Computed values

CaSn₂ (11-20) surface [R-3m, #166], 11.1 Å film
functional: DFT (r2SCAN)
density of states within about 0.2 eV of the Fermi level: 0.661 states/eV per atom

NbMoRuC (11-20) surface [P-6m2, #187], 7.5 Å film
functional: vdW-DF3-opt1
density of states within about 0.2 eV of the Fermi level: 0.742 states/eV per atom